Simulation summary

Compound & Space group & System & Theory & Remark & Result \\
\hline
MoP4 (molybdenum tetraphosphide) & C2/c, No. 15 & (001) face, thickness t = 8.1 Å & DFT (PBEsol) & - & surface energy 1.20 J/m2 \\
hexagonal-diamond germanium & - & neutral interstitial F atom, 48-atom supercell, elemental reference states & DFT (r2SCAN) & doubtful: it includes the strain energy of another functional's geometry & formation energy -2.23 eV \\
MgPbO2 & P4mm, No. 99 & 2D form, 2-layer stack & DFT (r2SCAN) & doubtful & ionization energy 4.26 eV \\
WMoTe4 & Pmn21 & - & PET-OMat-S (machine-learned potential) & doubtful: it includes the strain energy of another functional's geometry & formation energy -0.15 eV/atom \\